First-principles data

r2SCAN gives L12 Ir3Sc a pressure derivative of the highest mode frequency of 2.2 cm-1/GPa, a −d ln ω_max/d ln V of 2.22, a lowest mode Grüneisen constant from 50 cm-1 upwards of 2.22 and a B_0 of 264 GPa.